Calculated properties

compound & space group & functional & volume-normalised absorption cross-section of a small spherical particle in water over 400–700 nm [μm²/μm³] & volume-normalised absorption cross-section of a small spherical particle in water over 700–1350 nm [μm²/μm³] \\
\hline
ScZrPd2Zn2 & P-3m1 & DFT-r2SCAN & 19 & 5.7 \\
monoclinic intermetallic V$_{4}$Ru$_{5}$Ir & C2/m & DFT-r2SCAN & 5.6 & 2.1 \\
orthorhombic intermetallic ScZrRu & Cmcm & DFT-r2SCAN & 13 & 4.5 \\
tetragonal indium tin selenide (InSn$_{2}$Se$_{4}$) & I-42d & r2SCAN+rVV10 & 10 & 2.9 \\
Sc2NH2 & P-3m1 & DFT-r2SCAN & 14 & 13 \\
tetragonal intermetallic V$_{2}$CuSn & P4/mmm & DFT-r2SCAN & 11 & 4.7 \\
monoclinic intermetallic Ca$_{2}$In$_{5}$Bi$_{5}$ & C2/m & r2SCAN+rVV10 & 12 & 3.4 \\
YNiPdGe2 & I-4m2 & DFT-r2SCAN & 21 & 7.6 \\
tetragonal intermetallic Ti$_{3}$Co$_{2}$Zn & P4/mmm & DFT-r2SCAN & 9.8 & 5.5 \\
Sc2Cu3Au & P4mm & DFT-r2SCAN & 15 & 7.5 \\
Zr2CuAu & P4mm & DFT-r2SCAN & 11 & 4.7 \\
rhombohedral intermetallic BaNi$_{2}$Cu & R-3m & DFT-r2SCAN & 21 & 5.5 \\
Zr2MnPt & P4/mmm & DFT-r2SCAN & 20 & 4.4 \\
BaSn2 & P-3m1 & DFT-r2SCAN & 11 & 3.0 \\
Ag7Ga2 & P-31m & DFT-r2SCAN & 16 & 2.1 \\
tetragonal hafnium nickel arsenide (HfNi$_{7}$As$_{2}$) & I4/mmm & DFT-r2SCAN & 15 & 3.9 \\
orthorhombic intermetallic YIr$_{2}$In$_{5}$ & Immm & DFT-r2SCAN & 14 & 6.1 \\
orthorhombic intermetallic YbAuSn & Imm2 & DFT-r2SCAN & 16 & 4.6 \\
monoclinic intermetallic Mg$_{6}$Pt$_{5}$Ag & P2/m & DFT-r2SCAN & 19 & 4.2 \\
monoclinic Sc$_{6}$PtAs$_{2}$Se$_{3}$ & C2/m & DFT-r2SCAN & 14 & 12 \\
L21 ScPd$_{2}$Al & - & DFT-r2SCAN & 28 & 4.5 \\
monoclinic intermetallic Pd$_{4}$Pt$_{3}$Zn$_{2}$ & C2/m & DFT-r2SCAN & 16 & 3.0 \\
CaY2HfAs4 & P2/m & DFT-r2SCAN & 13 & 4.2 \\
rhombohedral intermetallic Ag$_{6}$ZnGa$_{8}$ & R-3 & DFT-r2SCAN & 9.4 & 2.7 \\
orthorhombic zirconium aluminum germanide (ZrAl$_{2}$Ge$_{2}$) & Cmcm & DFT-r2SCAN & 7.7 & 4.2 \\
monoclinic yttrium palladium selenide (Y$_{5}$PdSe$_{4}$) & C2/m & DFT-r2SCAN & 29 & 10 \\
Y3RhGe3 & C2/m & DFT-r2SCAN & 14 & 7.3 \\
cubic intermetallic MgCuAuGa & F-43m & DFT-r2SCAN & 10 & 6.0 \\
tetragonal barium palladium tin arsenide (BaPd$_{2}$SnAs) & P4/nmm & DFT-r2SCAN & 30 & 6.9 \\
hexagonal intermetallic Cu$_{10}$Al$_{3}$ & P6$_{3}$/m & DFT-r2SCAN & 30 & 1.7 \\
tetragonal intermetallic PtAu$_{6}$Zn & I4/mmm & DFT-r2SCAN & 23 & 4.8 \\
tetragonal barium platinum gallium antimonide (Ba$_{2}$Pt$_{4}$GaSb$_{3}$) & P-4m2 & DFT-r2SCAN & 24 & 7.4 \\